First-principles data

When As-doped 4H-SiC (P6₃mc, 3.0×10²¹ cm⁻³, 6.25% of Si sites substituted) (periodic array of neutral dopants, site beside 4 C (quasi-cubic), at the undoped r2SCAN lattice, site symmetry 3m, no spin-orbit coupling) is calculated with TASK on r2SCAN geometries (remark: the same calculation in HSE06 missed its lab check; another form is close in energy, and other methods may prefer it), the calculated change in the gap between the host-like VBM and CBM on doping is -0.102 eV.